First-principles data

Au3AsS3 (111) (P-43m, cubic) was studied in r²SCAN+rVV10, where its surface formation energy equals 0.36 J/m^2.
TaCuLi2Se4 (100) (P-42m, tetragonal) was studied in DFT-r2SCAN, where its surface formation energy equals 0.24 J/m^2.
Within r²SCAN+rVV10, SnIn2 (10-12) (P-3m1, trigonal) is found to have a surface formation energy of 0.50 J/m^2.
The (0001) surface of CsFeAlH6 (P312) (no spin) was studied in r²SCAN+rVV10, where its surface formation energy equals 0.50 J/m^2.
Si12C13P (210) (I-4, tetragonal) was studied in DFT-r2SCAN, where its surface formation energy equals 3.23 J/m^2.
The (110) surface of FePt2TaO8 (Immm) was studied in r²SCAN+U, where its surface formation energy equals 1.60 J/m^2.
The (0001) surface of Sc2Se2S (R-3m) was studied in r²SCAN+rVV10, where its surface formation energy equals 0.15 J/m^2.
Within DFT-r2SCAN, the (10-10) surface of W2ReC3 (P-62c) is found to have a surface formation energy of 3.71 J/m^2.
Nb2Ti (20-21) (P-3m1, trigonal) was studied in r²SCAN+rVV10, where its surface formation energy equals 2.48 J/m^2.
Within DFT-r2SCAN, Nb3Zr (100) (Fm-3m, cubic) is found to have a surface formation energy of 2.03 J/m^2.
K6O (11-23) (P-3m1, trigonal) was studied in DFT-r2SCAN, where its surface formation energy equals 0.05 J/m^2.
The (01-12) surface of Sc2Cu3Zn8Al6 (R-3m) was studied in DFT-PBEsol, where its surface formation energy equals 1.31 J/m^2.
The (11-22) surface of BaCuAg (P-6m2) was studied in DFT-r2SCAN, where its surface formation energy equals 0.60 J/m^2.
AlTiOs2 (0001) (P63/mmc, hexagonal) was studied in DFT-r2SCAN, where its surface formation energy equals 1.80 J/m^2.
Within DFT-r2SCAN, the (0001) surface of Na3TaNb2O6 (P63/mmc) is found to have a surface formation energy of 1.16 J/m^2.
AlBa3O4F (100) (Pnma, orthorhombic) was studied in DFT-r2SCAN, where its surface formation energy equals 0.73 J/m^2.
Li3PS4 (114) (I-42m, tetragonal) was studied in DFT-r2SCAN, where its surface formation energy equals 0.41 J/m^2.
The (120) surface of MnTiO3 (Pnma) was studied in r²SCAN+U, where its surface formation energy equals 1.18 J/m^2.
Within DFT-r2SCAN, Sc3AsSe2 (103) (Immm, orthorhombic) is found to have a surface formation energy of 0.60 J/m^2.
Within DFT-r2SCAN, Nb13ScN (001) (P4/mmm, tetragonal) is found to have a surface formation energy of 1.92 J/m^2.
Within DFT-r2SCAN, Bi3LaNa6 (10-14) (R-3m, rhombohedral) is found to have a surface formation energy of 0.37 J/m^2.
Within DFT-r2SCAN, GaInTeO6 (0001) (P312, trigonal) is found to have a surface formation energy of 1.28 J/m^2.
Pd2K4PoSe2S (010) (Cm, monoclinic) was studied in r²SCAN+rVV10, where its surface formation energy equals 0.81 J/m^2.
Within DFT-r2SCAN, hexagonal Pd2Ge (20-21) (P-62m, hexagonal) is found to have a surface formation energy of 1.34 J/m^2.
NbTiLa2O3N3 (121) (Pm, monoclinic) was studied in DFT-r2SCAN, where its surface formation energy equals 1.38 J/m^2.
GaNaGeSi2As2 (0001) (R3m, rhombohedral) was studied in r²SCAN+rVV10, where its surface formation energy equals 0.54 J/m^2.
Within r²SCAN+rVV10, HgTe2 (302) (Pa-3, cubic) is found to have a surface formation energy of 0.24 J/m^2.
Within DFT-PBEsol, CrTaGe (10-11) (P-62m, hexagonal) (spin-restricted) is found to have a surface formation energy of 2.65 J/m^2.
Within r²SCAN+rVV10, PtPd2 (102) (Pnma, orthorhombic) is found to have a surface formation energy of 2.05 J/m^2.
The (100) surface of La3CrS6 (Pnnm) was studied in DFT-r2SCAN (remark: may be polar), where its surface formation energy equals 0.91 J/m^2.
Within r²SCAN+rVV10, chalcopyrite BeSiN2 (112) is found to have a surface formation energy of 3.64 J/m^2.
The (11-20) surface of CsGe7P15 (R3m) was studied in r²SCAN+rVV10, where its surface formation energy equals 0.94 J/m^2.